Simulation summary

ThNpCN (P4/nmm) by r²SCAN -> calculated electronic band gap 0.0 eV
CsAg$_3$Se$_2$ (C2/m) by r2SCAN+rVV10 -> modulus of elasticity in shear 14 GPa, Young's modulus 38 GPa